Simulation summary

At the r2SCAN level, an H atom (neighbours Zn at 1.75 Å (which has 4 O); nearest O at 2.52 and 2.56 Å) with the most spin in its sphere at interstitial H (charge 0; as H on metal; nearest metals Zn at 1.8 Å, Zn at 2.3 Å, In at 3.2 Å, Ga at 3.2 Å and In at 3.3 Å) in a-InGaZnO4 (remark: a learned potential made the glass; the structure isn't a minimum in HSE06; this form is never the stable one in HSE06) shows a s-projected atomic spin population (PAW sphere) of 0.268 electrons.